Compound  Space group  System  Theory  Remark  Magnetic moment per atom [μ_B/atom]  experimental value
MnAlSi  P4/nmm  (001) surface, 17.1 Å film  LDA  -  0.5  -
Mn8N  Fm-3m, No. 225  (111)-oriented surface, film thickness 16.5 Å  PBEsol  doubtful  0.2  -
MoNiO4  Cmcm, No. 63  (110)-oriented surface, film thickness 9.4 Å  HISS  -  0.3  -
Mn4NiCo3  Im-3m, No. 229  -  r2SCAN  -  2.1  -
Co2MoTi3  -  slab model of the (101) surface, ≈9-Å-thick layer, film plane {310} in the underlying cubic frame, outermost Co exchanged for Rh  PBEsol  -  0.2  -
Fe  Fm-3m, No. 225  -  PBEsol  doubtful  0.4  Fe (Im-3m): saturation moment per atom 2.2 μB (bulk)
CrTl2NaCl6  P-3m1, No. 164  (11-20)-oriented surface, film thickness 6.9 Å  r2SCAN+rVV10  -  0.3  -
Ga2Co3Fe  P4/mmm, No. 123  -  SCAN+rVV10  -  1.0  -
Ni6CoFe  Fm-3m, No. 225  -  HISS  -  1.1  -
NpS  Fm-3m, No. 225  -  HSE06  -  1.9  -
CrLaF6  Fm-3m, No. 225  -  r2SCAN+rVV10  -  0.4  -
rhombohedral CrCl3  R-3  sheet, 2 layers  vdW-DF-C09  -  0.8  -